First-principles data

Pca2₁ HfO2 with 12.5% In on cation sites, compensated by vacancies on 3.12% of O sites, zero stress, single Hf28In4O62 SQS, homogeneous polarization switching via Pbcm, O ions crossing the cation planes by DFT (PBEsol) (remark: not checked against measurements) => polarization switching barrier 154.1 meV per formula unit, end-point energy difference of the switching path (final minus initial) at fixed dopant arrangement 6.8 meV per formula unit, Ps along c (ΔP/2) 68.9 μC/cm²
methylated amorphous SiO2 with 2.8 Si-CH3/nm² and 1.4 OH/nm² (model of SiOCH), reaction O-H* + butanal → O-(butanal·H)*, slab cell with a surface area of 1.45 nm² by r²SCAN+rVV10 (remark: one patch of a glass that a learned potential made; the slab may have a lower form) => dTS(H–O) of the bond formed in the reaction 1.01 Å, dTS(C–O) of the bond formed in the reaction 2.22 Å, dTS(O–H) of the bond cleaved in the reaction 1.73 Å, lower bound on the imaginary frequency of the transition state 365 1/cm, zero-point energy of the transition state less that of the separated reactants 0.07 eV
reaction CH* → C* + H* on Al/Sc-terminated Al3Sc(111) precovered with 14.6 N per nm², lateral cell area: 1.16 nm² by optB88-vdW//rev-vdW-DF2 (remark: the same calculation in rev-vdW-DF2 missed its lab check on clean surfaces' barriers; the surface itself rearranges; the layer rearranges into a higher form than its reference, and a lower one may exist; the layer rearranges into a lower form than its reference; the layer has a lower arrangement that the search missed; the barrier may be too high, as the path starts above the reactants' lowest state; counts from the reactant's rearranged layer; may include a further rebuilding of the surface) => reverse barrier referenced to the products adsorbed separately 2.88 eV
Ge(OH)3-NH2 + H3O⁺ acid hydrolysis reaction (aq, Ge–N cleavage, cluster model of oxidized Ge nitride surface), 3 extra explicit H2O, [etchant] = 1 M, associative pathway by ωB97M-V/C-PCM//B3LYP-D4 (remark: this method missed its lab check) => overall free-energy barrier ΔG‡ (25 °C, largest climb from the reactants or any earlier minimum) 48.1 kJ/mol, log₁₀(k_TST/s⁻¹) per bond (25 °C, [etchant] = 1 M) 4.4
diamond cubic Si, Tl_Si center by DD-RSH-CAM (remark: a charge may not be stable; this method missed its lab check) => most positive stable charge state 1 e, minimum stable charge state -1 e
pair of neutral Ar and Kr atoms in vacuum, zero of energy at infinitely separated atoms, lowest electronic state obtained by scalar-relativistic MP2 (remark: the same calculation in r2SCAN missed its lab check on noble gases' repulsion below 80 eV) => interaction energy ΔE_int at 0.9 Å 200.9 eV, interaction energy ΔE_int at 1 Å 137.5 eV, interaction energy ΔE_int at 1.1 Å 94.17 eV, interaction energy ΔE_int at 1.2 Å 65.66 eV, interaction energy ΔE_int at 1.3 Å 47.65 eV, interaction energy ΔE_int at 1.4 Å 36.19 eV
a-Ta2O5 with an OH site density of 4.7 sites/nm², HfCl4 adsorbed on a full inhibitor layer of butylphosphonic acid (bound by BuPO3H2 + OH* → PC4H10O3* + H2O; 4.7 per nm²), slab cell with a surface area of 1.27 nm² by transition-state theory on optB88-vdW//r²SCAN+rVV10 (remark: not checked against measurements; one patch of a glass that a learned potential made; the slab has a lower form; with estimated vibrations) => Arrhenius E_des for intact molecular desorption at 250 °C 0.55 eV, log10 k_des (k_des in s⁻¹) for desorption of the intact molecule at 150 °C 9.9, log10 k_des (k_des in s⁻¹) for desorption of the intact molecule at 250 °C 11.2, log10 k_des (k_des in s⁻¹) for desorption of the intact molecule at 350 °C 12.0
Mo in Im-3m, freestanding (111) thin film (t = 1.82 nm), 20-atomic-layer-thick film by r2SCAN meta-GGA => separation of atomic planes 1 and 2 from the top after relaxation 0.728 Å, separation of atomic planes 2 and 3 from the top after relaxation 0.702 Å, separation of atomic planes 3 and 4 from the top after relaxation 1.025 Å
gas-phase reaction Zn(NEtMe)2 + H2O → Zn(NEtMe)(OH) + HNEtMe by r²SCAN-D4//PBE0-D3(BJ) (remark: not checked against measurements; the saddle lies below the separated products; the reactants first form a complex; the barrier from the reactants' complex may be much higher) => enthalpy of activation at 298 K (one step, relative to separated reactants) -37.9 kJ/mol
amorphous InGaZnO4 (cooled at 270 K/ps), O atom (bonded to 2 Ga and 1 Zn; 3.64 Å from the defect) at an O vacancy (charge +2; the missing O was bonded to 1 In and 2 Ga; nearest metals Ga at 2.1 Å, In at 2.2 Å, Ga at 2.4 Å, Zn at 3.0 Å and Ga at 3.0 Å) by HSE06 on r²SCAN geometries (remark: such values missed their lab check; a learned potential made the glass; includes a lasting rearrangement of the glass) => ¹⁷O quadrupolar coupling constant C_Q 5.15 MHz
the gas-phase dissociative electron attachment e⁻ + SnCl2I2 → SnCl2I⁻ + I by CCSD(T)//ωB97X-D3(BJ) (remark: not checked against measurements) => thermochemical threshold Eth(0 K) -1.68 eV
Pca2₁ ZrO2 with 3.12% Ba on cation sites, compensated by vacancies on 1.56% of O sites, (111) epitaxial film, biaxial strain of +2%, alloy modelled by one Zr31BaO63 SQS, spatially uniform switching by oxygen transit through the metal planes, via Pbcm by HSE06 on r²SCAN+rVV10 geometries => calculated VBM–CBM gap (at the transition state) 4.93 eV